crystal  space group  case  theory  result
Ti2Cu2C  R-3m  -  HSE12s+SOC  calculated band gap 0.00 eV
Cu5InP  #123  -  r2SCAN+rVV10  energy of formation -0.04 eV/atom
ordered Mg0.2Zn0.8Se0.4Te0.6  #119  under uniaxial strain of -1.2% in the [001] direction  LDA  calculated band gap 0.99 eV
WTiSiGe3  #5  -  rev-vdW-DF2  density of states within about 0.4 eV of the Fermi level 0.445 states/eV per atom
TiSi2C3  #25  cell parameters taken from ZrSi2C3  TPSSh  calculated band gap 1.87 eV
ScNi3B2  #191  -  MACE-MPA-0 (machine-learned potential)  highest zone-centre vibration of the computed cell 667.3 cm⁻¹
Zr2CN  #58  -  r2SCAN+SOC  volume 12.6 Å³/atom
Ac4SeS3Br4  #121  -  PET-OMat-S (machine-learned potential)  volume 32.9 Å³/atom